{"formula": "B1 indium monoselenide", "case": "ε_biax = +2.25% in the (001) plane", "xc": "PBEsol", "lowest optical phonon at the zone centre (negative if imaginary) [cm⁻¹]": 69.81}
{"formula": "hafnium zirconium titanium selenide (HfZrTiSe6)", "sg": "P312", "xc": "rVV10", "lowest optical phonon at the zone centre (negative if imaginary) [cm⁻¹]": 55.80}
{"formula": "intermetallic Lu2CuAu", "sg": "Fm-3m", "case": "fixed Y2CuAu cell", "xc": "PBEsol", "lowest optical phonon at the zone centre (negative if imaginary) [cm⁻¹]": 50.95}
{"formula": "Ag2ZnSiS4", "sg": "Pmn21", "case": "-1% biaxial strain in the (001) plane", "xc": "PBEsol", "lowest optical phonon at the zone centre (negative if imaginary) [cm⁻¹]": 36.04, "mean electronic relative permittivity": 6.865, "long-wavelength refractive index (mean over directions)": 2.620}
{"formula": "Zr2CuGe", "sg": "P4/mmm", "xc": "N12", "lowest optical phonon at the zone centre (negative if imaginary) [cm⁻¹]": 71.37}
{"formula": "Ca2YS3", "sg": "P-3m1", "case": "+3% uniaxial strain along [0001], other dimensions held", "xc": "r2SCAN", "lowest optical phonon at the zone centre (negative if imaginary) [cm⁻¹]": 111.0}
{"formula": "B8 aluminum arsenide", "case": "ε_biax = -2.4% in the (0001) plane", "xc": "PBEsol", "lowest optical phonon at the zone centre (negative if imaginary) [cm⁻¹]": 145.9}
{"formula": "PbSc2SnO6", "sg": "R3", "xc": "HSE06", "lowest optical phonon at the zone centre (negative if imaginary) [cm⁻¹]": 80.52}